First-principles data

## Nb2O3 (P4)
DFT (r2SCAN) results
density: 6.38 g/cm³
cohesive energy: 6.78 eV/atom
states at Fermi level: 0.276 per eV per atom